Calculated properties

We ran r2SCAN on the calcium palladium silicide CaPd2Si2 (space group I4/mmm, no. 139) and found that its contrast of the reflectance between polarisations at 532 nm is 27 points.